Calculated properties

r²SCAN predicts that CsCl-type LaIn (space group Pm$\bar{3}$m) has an intermediate-to-maximum principal plasma frequency ratio of 1, a flat-surface solar absorptance of 38 %, a visible light transmittance of a film 200 nm thick of 0.00 %, a localized surface plasmon resonance quality factor −ε$_1$/ε$_2$ at 555 nm of 0.31, an optical reflectivity at a wavelength of 555 nm of 61 % and a reflectance difference between polarizations at 555 nm of 0 points.